Computed values

| compound | space group | functional | result |
|---|---|---|---|
| monoclinic NaEu(SO4)2 | P21/m, #11 | r2SCAN shifted to the HSE06 gap | calculated E_onset − Eg 0.05 eV; direct absorption edge (α = 10 μm⁻¹) 2.68 eV; absorption coefficient at 589 nm from direct transitions 0.00 per μm; ideal solar cell efficiency for a 0.5 μm thick absorber with direct absorption only 10.2 % |
| monoclinic C14H10Cl3NO4 | C2, #5 | r2SCAN+rVV10 | energy separation ΔE to the next valence band 0.06 eV |
| cubic Ag4Ru6O19 | I23, #197 | r2SCAN | N(EF) 0.44 per eV per atom |
| monoclinic IrP3O9 | Cc, #9 | r2SCAN | single-crystal elastic constant C46 14.0 GPa |
| orthorhombic Sc7SbS5 | Cmcm, #63 | r2SCAN | single-crystal elastic constant C11 159 GPa; single-crystal elastic constant C12 75.5 GPa; single-crystal elastic constant C13 61.3 GPa; single-crystal elastic constant C22 141 GPa; single-crystal elastic constant C23 73.3 GPa; single-crystal elastic constant C33 165 GPa |
| trigonal Ba3Ta2MoO9 | P-3m1, #164 | r2SCAN+U | occupation n_2p per O atom 5.0; oxygen 2p band centre (filled states only, Fermi level at zero) -6.05 eV |
| V2IrSi | Immm | r2SCAN | ε′(633 nm) 5.1; imaginary part of the dielectric function at 633 nm 25 |
| ScRu2Si | Cmcm | r2SCAN | elastic shear modulus 87.0 GPa; Young modulus 227 GPa; lateral contraction ratio ν 0.30; ρ_calc 7.72 g/cc; inverse volume compressibility 190 GPa; universal anisotropy factor AU 0.26 |
| orthorhombic Rb2TcO4 | Pnma, #62 | r2SCAN | E_f -1.8 eV atom⁻¹ |
| K6CdBr8 | Fm-3m | r2SCAN+rVV10 shifted to the HSE06 gap | direct absorption edge (α = 10 μm⁻¹) 5.41 eV; absorption coefficient at 589 nm from direct transitions 0.00 per μm; ideal solar cell efficiency for a 0.5 μm thick absorber with direct absorption only 0.0 % |
| rhombohedral Ba4NiRe2O12 | R-3m, #166 | r2SCAN+U | site-projected magnetic moment of Ni 1.73 μB |
| tetragonal La2Sc2Ga2O | I4/mmm, #139 | r2SCAN | reflectance (λ = 450 nm) 43 %; reflectance (λ = 550 nm) 46 %; reflectance (λ = 633 nm) 48 %; reflectance (λ = 650 nm) 48 % |